* InBiS2 [C2/m, #12], (010) surface, 7.4 Å film: r2SCAN+SOC ionization energy 4.96 eV
* In2S [P31m, #157], (10-10) surface, 5.7 Å film: PBEsol ionization energy 4.11 eV
* Zr2Pt2GaBi [I-42d, #122], (110) surface, 8.9 Å film: r²SCAN ionization energy 3.94 eV
* CaLa2ZrO6 [R-3, #148], (10-10) surface, 3.4 Å film: r²SCAN ionization energy 4.65 eV